Simulation summary

## As2 Se1 Te2 (R-3m, no. 166)
rev-vdW-DF2 results
lowest optical phonon at the zone centre (negative if imaginary): 52.94 cm⁻¹

## cubic Cs2HfBr6
PET-MAD-S 1.6 (machine-learned potential) results
formation energy: -2.05 eV/atom
experiment: formation enthalpy -1793 kJ/mol (298 K)

## thallium indium bismuth oxide TlInBi2O8 (C2/m, no. 12)
r2SCAN results
formation energy: -0.85 eV/atom

## Cl2 F1 Na1 (P4/mmm, no. 123)
LAK results
hole mass (harmonic mean over directions): 1.599 m_e

## scandium nitride Sc2N (P63mc, no. 186)
HSE12 results
density of states within about 0.2 eV of the Fermi level: 0.448 states/eV per atom

## Br6 Ge1 Sr1 (Fm-3m, no. 225)
PET-MAD-S 1.6 (machine-learned potential) results
volume: 41.4 Å³/atom

## As2 Cl3 F5 Rb2 (P1, no. 1)
PBEsol results
static dielectric constant: 7.2

## C1 Hf1 O1 Zr1 (P4/mmm, no. 123)
PBEsol results
formation energy: -1.77 eV/atom

## Fr2TlInCl6 (Fm-3m)
PBEsol+D3(BJ)-ATM+SOC results
electron effective mass: 0.34 m_e

## RbInSe (P21/m)
LDA (VWN) results
computed band gap: 0.00 eV

## Cr3Rh intermetallic (Pm-3m, no. 221)
PET-OMat-S (machine-learned potential) results
volume: 12.3 Å³/atom

## cesium magnesium titanium telluride Cs2MgTiTe4 (I-42m, no. 121)
r2SCAN results
electron effective mass: 1.19 m_e

## sodium lithium aluminum iodide Na2LiAlI4 (I4/mmm, no. 139)
PBEsol results
lowest optical phonon at the zone centre (negative if imaginary): -50.54 cm⁻¹

## Sr2Sb2O7 weberite, -2.4% biaxial strain in the (001) plane, other dimensions held
HLE17 results
computed band gap: 2.30 eV
experiment: unstrained Sr2Sb2O7 (weberite, Imma): band gap 4.0 eV

## magnesium cadmium telluride Mg2Cd5Te7 (R3m, no. 160)
PBEsol+D3(BJ) results
hole mass (harmonic mean over directions): 0.221 m_e

## FeSn2 (P4/mmm)
AM05 results
computed band gap: 0.00 eV

## Ge6 Pb1 Si1 (I-4, no. 82), +3% biaxial strain in the (001) plane
LDA results
remark: without LO-TO splitting
highest zone-center phonon: 347 cm-1

## lithium indium oxide LiInO2 (R3m, no. 160)
PBEsol results
electron effective mass: 0.33 m_e

## barium rhodium silicide BaRh6Si4 (P-6m2, no. 187)
PET-MAD-S 1.6 (machine-learned potential) results
elastic constant C44: 93.16 GPa
Poisson's ratio (Hill average): 0.308
longitudinal speed of sound in a polycrystal: 5.639 km/s
transverse speed of sound in a polycrystal: 2.971 km/s
elastic Debye temperature: 400.5 K

## indium gallium oxide InGaO3 (R3c, no. 161), +0.75% biaxial strain in the (0001) plane
PBEsol results
lowest optical phonon at the zone centre (negative if imaginary): 131.7 cm⁻¹
mean lattice thermal conductivity at 300 K: 9.253 W/(m K)
lattice thermal conductivity across the c axis at 300 K: 9.154 W/(m K)
lattice thermal conductivity along the c axis at 300 K: 9.450 W/(m K)
mean lattice thermal conductivity at 300 K with a single isotope of each element: 9.275 W/(m K)

## MgCdSn2Bi4 intermetallic (I-4, no. 82)
SevenNet-l3i5 (machine-learned potential) results
remark: without LO-TO splitting
highest zone-center phonon: 216 cm-1

## Hf1 Se5 Te1 Ti1 Zr1 (P1, no. 1)
HSE06+D3(BJ) results
computed smallest direct gap: 1.010 eV

## Ta8Al intermetallic (I4/mmm, no. 139), +0.5% biaxial strain in the (001) plane
PET-OMAD-S (machine-learned potential) results
energy relative to the unstrained cell: 0.431 meV/atom
mean in-plane stress, positive in tension: 0.777 GPa

## Hf2 S5 Sn2 Te3 (P1, no. 1)
rVV10 results
remark: doubtful: it relaxed to a cell whose proportions differ from the given one's by over 8%
computed band gap: 0.00 eV